Simulation summary

cubic NiAl (nickel monoaluminide) (Pm-3m, cubic), F atom adsorption on the (110) surface, F adsorbed in the middle of the terrace on unreconstructed vicinal (5 4 -1), binding to 1 terrace Al, 10.5 Å wide terraces, one F every 9.9 Å along the [1-11] step direction by r²SCAN+rVV10 on rescaled PBEsol geometries (remark: not checked against measurements) -> ΔE vs. lowest-energy terrace site 0.08 eV
hexagonal Ru (ruthenium metal) (P63/mmc, hexagonal), I atom adsorption on the (0001) surface, (01-19) vicinal, no reconstruction, step B (close-packed, triangular microfacet), alternating A/B steps, average terrace width 10.5 Å, I* in a mid-terrace hcp hollow, CN = 3 (terrace Ru), 1 I/8.1 Å of step by PBEsol (remark: not checked against measurements) -> ΔE vs. lowest-energy terrace site 0.06 eV